- Rb3NaW2O8 in P-3m1, S on the O site (2-fold site), 1 of 24 replaced: r²SCAN unit cell dimension a 6.156 Å, unit-cell edge length c 8.072 Å, mean dopant–nearest-neighbour distance 2.201 Å, volume change per atom 2.386 %
- MnWIr6 in P-6m2: r²SCAN (remark: not the ground state) Poisson's ratio (Hill) 0.274, polycrystalline longitudinal sound velocity 5.292 km/s, shear sound speed (polycrystalline) 2.952 km/s, Debye temperature (elastic) 403.8 K
- Mg2Y6C in C2/m: r²SCAN (remark: doubtful: it includes the strain energy of another functional's geometry) E_form -0.22 eV atom⁻¹
- KBr3 in P-1: GGA-PBEsol E_form -1.07 eV atom⁻¹